Simulation summary

When hexagonal MgAu2Ga2 (P63/mmc, No. 194) is calculated with DFT-r2SCAN, the computed band gap is 0.0 eV.
When trigonal K2Pb2Ti2O7 (P-3, No. 147) is calculated with DFT-r2SCAN, the shear modulus is 19 GPa and the Young's modulus is 49 GPa.